DFT results

| Formula | Symmetry | System | Functional | Near-Fermi-level density of states (DOS, window half-width ≈ 0.4 eV) [states/eV per atom] |
|---|---|---|---|---|
| Al5InCaBa4 | P-6m2 | Hg replacing Al (4-fold site), 1 in 20 | r2SCAN | 0.565 |